Simulation summary

W2Mo2S3Te5 in Pm, uniaxial strain ε = +0.75% along [100] / PBE+D3(BJ) / calculated band gap 0.6 eV
PtNi3Ge2Si2 in Pm / SevenNet-0 (machine-learned potential) / lowest optical phonon at the zone centre (negative if imaginary) 43.34 cm⁻¹
CoNiCu in I4mm, -0.5% uniaxial strain along [110] / GGA-PBEsol / net magnetic moment 0.7 μB/atom
InGaPAs in P3m1, +1% (11-20) biaxial strain / PET-OMat-S+D3(BJ) (machine-learned potential) / lowest optical phonon at the zone centre (negative if imaginary) 49.00 cm⁻¹